compound	space group	system	theory	remark	result
molybdenum disulphide (MoS$_{2}$)	-	two-dimensional structure	PET-MAD-S 1.6 (machine-learned potential)	-	average in-plane Young's modulus of the sheet 126.8 N/m
orthorhombic beryllium chloride (BeCl$_{2}$)	Ibam	on the lattice of BeBr2	PBE+D3(BJ)	-	avg. NN distance r$_{NN}$ 2.053 Å; mean Cl-site bond distance (CN = 2) 2.053 Å
hexagonal NbMoS$_{4}$	P$\bar{6}$m2	-0.75% uniaxial strain along [11-20]	rev-vdW-DF2	-	average volume per atom 19 Å³/atom
trigonal In$_{4}$TeSe$_{2}$S	P3m1	-	PBEsol+D3(BJ)	-	average volume per atom 28 Å³/atom
rhombohedral InGaPAs	R3m	-0.75% biaxial strain in the (0001) plane	GFN1-xTB (tight binding)	-	min. optical phonon freq. at Γ (imag. as negative) 33.96 cm⁻¹
tetragonal Mo$_{3}$Re	P4/mmm	-	DFT (PBEsol)	-	average DOS within approximately ±0.2 eV of the Fermi level 0.826 states/eV per atom; average v$_{F}$ 5.367 10⁵ m/s
trigonal zirconium ditelluride (ZrTe$_{2}$)	P$\bar{3}$m1	at 3 GPa	r2SCAN+rVV10	-	average DOS within approximately ±0.2 eV of the Fermi level 0.255 states/eV per atom; average v$_{F}$ 4.954 10⁵ m/s
trigonal RuNiCuAl$_{3}$	P3m1	-	DFT (PBEsol)	-	c-axis resistivity–mean free path product 9.672 10⁻¹⁶ Ω m²
Ba2HfZrO6	P4/mmm	at 1.5 GPa	GLLB-SC	doubtful	hole eff. mass (directional harmonic avg.) 2.047 m_0
rhombohedral Mg$_{4}$HgO$_{5}$	R$\bar{3}$m	-	DFT (PBEsol)	-	conduction-band effective mass 0.36 m_0
triclinic Al$_{2}$SnO$_{5}$	P$\bar{1}$	-0.8% biaxial strain in the (001) plane	DFT (PBE)	-	strain perpendicular to the (001) plane 0.680 %
trigonal CdMgSSe	P3m1	-	WC	-	formation energy -0.9 eV/atom